Calculated properties

With r2SCAN + spin-orbit coupling, we obtain for Hf2ZrSe6 (space group C2/m, No. 12) (remark: The undoped crystal's own electrons and holes change the coefficient by 10 μV/K or more up to 10¹⁸ per cm³ at 600 K and up to 10¹⁹ at 900 K, and the second set's often at heavier doping and lower temperature too. Those values hang on the gap, and on giving electrons and holes the same relaxation time. r2SCAN usually makes a gap too narrow. HSE06 gives these bands a gap of 0.77 eV) an electrical conductivity divided by relaxation time (undoped, third-best conducting axis, 300 K) of 9.1e-05 ×10¹⁸ per Ω m s, an electrical conductivity divided by relaxation time (undoped, third-best conducting axis, 600 K) of 0.031 ×10¹⁸ per Ω m s and an electrical conductivity divided by relaxation time (undoped, third-best conducting axis, 900 K) of 0.30 ×10¹⁸ per Ω m s.
Calculations on Ag3SbS4 (space group Pmn21, No. 31) with HSE06 + spin-orbit coupling yield a σ/τ at zero doping and T = 900 K of 0.0034 ×10¹⁸ per Ω m s.
Calculations on Sr2PdZrO6 (space group P21/c, No. 14) with r2SCAN + spin-orbit coupling (remark: The undoped crystal's own electrons and holes change the coefficient by 10 μV/K or more up to 10¹⁸ per cm³ at 900 K, and the second set's often at heavier doping and lower temperature too. Those values hang on the gap, and on giving electrons and holes the same relaxation time. r2SCAN usually makes a gap too narrow. HSE06 gives these bands a gap of 2.92 eV) yield a ratio of electrical conductivity to relaxation time along the highest-conductivity axis at 900 K without doping of 0.0024 ×10¹⁸ per Ω m s, an undoped conductivity-to-relaxation-time ratio in the second most conductive principal direction at 900 K of 0.0021 ×10¹⁸ per Ω m s and an electrical conductivity divided by relaxation time (undoped, third-best conducting axis, 900 K) of 0.0021 ×10¹⁸ per Ω m s.
With r2SCAN + spin-orbit coupling, we obtain for RhSi (space group P21/c) (remark: The undoped crystal's own electrons and holes change the coefficient by 10 μV/K or more up to 10²⁰ per cm³ at 300 K, up to 10²¹ at 600 K and up to 10²¹ at 900 K, and the second set's often at heavier doping and lower temperature too. Those values, of which some even have their sign reversed, hang on the overlap, and on giving electrons and holes the same relaxation time. HSE06 gives these bands no gap) a ratio of electrical conductivity to relaxation time along the highest-conductivity axis at 300 K without doping of 53 ×10¹⁸ per Ω m s, a ratio of electrical conductivity to relaxation time along the highest-conductivity axis at 600 K without doping of 58 ×10¹⁸ per Ω m s, a ratio of electrical conductivity to relaxation time along the highest-conductivity axis at 900 K without doping of 65 ×10¹⁸ per Ω m s, an undoped conductivity-to-relaxation-time ratio in the second most conductive principal direction at 300 K of 35 ×10¹⁸ per Ω m s, an undoped conductivity-to-relaxation-time ratio in the second most conductive principal direction at 600 K of 35 ×10¹⁸ per Ω m s and an undoped conductivity-to-relaxation-time ratio in the second most conductive principal direction at 900 K of 41 ×10¹⁸ per Ω m s.
Calculations on Li2AgSn2 (space group I41/amd, No. 141) with r2SCAN + spin-orbit coupling (remark: The undoped crystal's own electrons and holes change the coefficient by 10 μV/K or more up to 10²¹ per cm³ at 300 K, up to 10²¹ at 600 K and up to 10²¹ at 900 K, and the second set's often at heavier doping and lower temperature too. Those values hang on the overlap, and on giving electrons and holes the same relaxation time. r2SCAN can close a real gap) yield a conductivity-to-relaxation-time ratio (undoped, a direction, 300 K) of 430 ×10¹⁸ per Ω m s, a conductivity-to-relaxation-time ratio (undoped, a direction, 600 K) of 430 ×10¹⁸ per Ω m s, a conductivity-to-relaxation-time ratio (undoped, a direction, 900 K) of 430 ×10¹⁸ per Ω m s, a c-axis electrical conductivity per relaxation time σ/τ of the undoped material at 300 K of 280 ×10¹⁸ per Ω m s, a c-axis electrical conductivity per relaxation time σ/τ of the undoped material at 600 K of 270 ×10¹⁸ per Ω m s and a c-axis electrical conductivity per relaxation time σ/τ of the undoped material at 900 K of 270 ×10¹⁸ per Ω m s.
Calculations on ordered HgTe0.25S0.75 (space group Pmn21, No. 31) with r2SCAN + spin-orbit coupling (remark: The undoped crystal's own electrons and holes change the coefficient by 10 μV/K or more up to 10¹⁹ per cm³ at 300 K, up to 10²⁰ at 600 K and up to 10²⁰ at 900 K, and the second set's often at heavier doping and lower temperature too. Those values, of which some even have their sign reversed, hang on the gap, and on giving electrons and holes the same relaxation time. r2SCAN usually makes a gap too narrow) yield a c-axis electrical conductivity per relaxation time σ/τ of the undoped material at 300 K of 0.56 ×10¹⁸ per Ω m s, a c-axis electrical conductivity per relaxation time σ/τ of the undoped material at 600 K of 1.7 ×10¹⁸ per Ω m s and a c-axis electrical conductivity per relaxation time σ/τ of the undoped material at 900 K of 3.2 ×10¹⁸ per Ω m s.
With r2SCAN + spin-orbit coupling, we obtain for Sc2Rh5GeB2 (space group P4/mbm, No. 127) (remark: The undoped crystal's own electrons and holes change the coefficient by 10 μV/K or more up to 10²¹ per cm³ at 300 K, up to 10²¹ at 600 K and up to 10²¹ at 900 K, and the second set's often at heavier doping and lower temperature too. Those values, of which some even have their sign reversed, hang on the overlap, and on giving electrons and holes the same relaxation time. r2SCAN can close a real gap. HSE06 gives these bands no gap) a σ/τ at zero doping and T = 300 K of 170 ×10¹⁸ per Ω m s, a σ/τ at zero doping and T = 600 K of 170 ×10¹⁸ per Ω m s and a σ/τ at zero doping and T = 900 K of 170 ×10¹⁸ per Ω m s.
Calculations on cubic sodium bismuthide with HSE06 + spin-orbit coupling yield a σ/τ at zero doping and T = 300 K of 0.69 ×10¹⁸ per Ω m s, a σ/τ at zero doping and T = 600 K of 1.9 ×10¹⁸ per Ω m s and a σ/τ at zero doping and T = 900 K of 3.6 ×10¹⁸ per Ω m s.
Calculations on CuInTiS4 (space group Imma, No. 74) with r2SCAN + spin-orbit coupling (remark: The undoped crystal's own electrons and holes change the coefficient by 10 μV/K or more up to 10¹⁹ per cm³ at 300 K, up to 10²⁰ at 600 K and up to 10²¹ at 900 K, and the second set's often at heavier doping and lower temperature too. Those values hang on the gap, and on giving electrons and holes the same relaxation time. r2SCAN can close a real gap. HSE06 gives these bands a gap of 0.58 eV) yield a σ/τ at zero doping and T = 300 K of 1.0 ×10¹⁸ per Ω m s, a σ/τ at zero doping and T = 600 K of 3.0 ×10¹⁸ per Ω m s and a σ/τ at zero doping and T = 900 K of 6.3 ×10¹⁸ per Ω m s.
With r2SCAN + spin-orbit coupling, we obtain for SrPtGe (space group P213, No. 198) (remark: The undoped crystal's own electrons and holes change the coefficient by 10 μV/K or more up to 10²¹ per cm³ at 300 K, up to 10²¹ at 600 K and up to 10²¹ at 900 K, and the second set's often at heavier doping and lower temperature too. Those values hang on the overlap, and on giving electrons and holes the same relaxation time. HSE06 gives these bands no gap) a σ/τ at zero doping and T = 300 K of 140 ×10¹⁸ per Ω m s, a σ/τ at zero doping and T = 600 K of 140 ×10¹⁸ per Ω m s and a σ/τ at zero doping and T = 900 K of 140 ×10¹⁸ per Ω m s.
With r2SCAN + spin-orbit coupling, we obtain for Cd4BeSe5 (space group I-4, No. 82) a conductivity-to-relaxation-time ratio (undoped, a direction, 900 K) of 0.00087 ×10¹⁸ per Ω m s and a c-axis electrical conductivity per relaxation time σ/τ of the undoped material at 900 K of 0.00087 ×10¹⁸ per Ω m s.
With r2SCAN + spin-orbit coupling, we obtain for CaLaON (space group P4/mmm, No. 123) (remark: The undoped crystal's own electrons and holes change the coefficient by 10 μV/K or more up to 10¹⁹ per cm³ at 600 K and up to 10²⁰ at 900 K, and the second set's often at heavier doping and lower temperature too. Those values, of which some even have their sign reversed, hang on the gap, and on giving electrons and holes the same relaxation time. r2SCAN usually makes a gap too narrow. HSE06 gives these bands a gap of 0.90 eV) a conductivity-to-relaxation-time ratio (undoped, a direction, 300 K) of 0.0068 ×10¹⁸ per Ω m s, a conductivity-to-relaxation-time ratio (undoped, a direction, 600 K) of 0.33 ×10¹⁸ per Ω m s, a conductivity-to-relaxation-time ratio (undoped, a direction, 900 K) of 1.6 ×10¹⁸ per Ω m s, a c-axis electrical conductivity per relaxation time σ/τ of the undoped material at 300 K of 0.0013 ×10¹⁸ per Ω m s, a c-axis electrical conductivity per relaxation time σ/τ of the undoped material at 600 K of 0.060 ×10¹⁸ per Ω m s and a c-axis electrical conductivity per relaxation time σ/τ of the undoped material at 900 K of 0.32 ×10¹⁸ per Ω m s.